DFT results

Within ωB97M-V/SMD//B3LYP-D4, the attack of aqueous HCl that severs the Zn–O bond of Zn(OH)(H2O)2–OSn(OH)3 (a molecular model of indium, gallium, zinc or tin oxides such as IGZO or ITO) (pathway with the new ligand coordinating to the metal first, 3 additional explicit waters, preformed etchant complex at 1 mol/L) (remark: this method missed its lab check; the metal has fewer neighbors than in many solids, so may react far more easily than its film; the metal may hold too few waters; ωB97M-V's barriers on metals are below measured ones; forms with a further bridge, which can be much lower, were left out) is found to have a gas-phase electronic part of the Gibbs energy barrier at 25 °C of 11.5 kJ/mol, a continuum solvation part of the Gibbs energy barrier at 25 °C of 7.3 kJ/mol, a zero-point part of the Gibbs energy barrier at 25 °C of -1.0 kJ/mol, a thermal enthalpy part of the Gibbs energy barrier at 25 °C of -2.5 kJ/mol and an entropic (-TΔS) part of the Gibbs energy barrier at 25 °C of 5.8 kJ/mol.